Simulation summary

bare Cu(100), surface Cu atom (bonded to 8 Cu, and to N of the adsorbate; 0.2 Å above the adsorbate-free surface's top heavy atom; one of 3 alike) beside the adsorbed product of the step Ti(NMe2)4 → Ti(NMe2)3* + NMe2*, coverage 0.99 per nm² by r2SCAN on r2SCAN+rVV10 geometries (remark: the product may have lower forms) => atoms-in-molecules (AIM) charge on Cu in the ground state 0.20 e, QTAIM charge of Cu in the presence of the core hole, including the hole's charge 0.68 e, full span of initial-state Cu 2p3/2 XPS shifts within the set of like atoms (highest − lowest) 0.21 eV